First-principles data

According to r2SCAN meta-GGA, sodium incorporated on the tin sublattice in romarchite (tin monoxide) (charge state -1) (remark: such values missed their lab check, which had only other elements) has an initial-state chemical shift of the Sn 3d binding energy with respect to the defect-free host, averaged over 4 atoms located 3.4 Å from the center of the defect of -0.36 eV, an initial-state chemical shift of the Sn 3d binding energy with respect to the defect-free host, averaged over 4 atoms located 3.8 Å from the center of the defect of -0.34 eV and an initial-state chemical shift of the Sn 3d binding energy with respect to the defect-free host, averaged over 3 atoms located 3.9 Å from the center of the defect of -0.06 eV.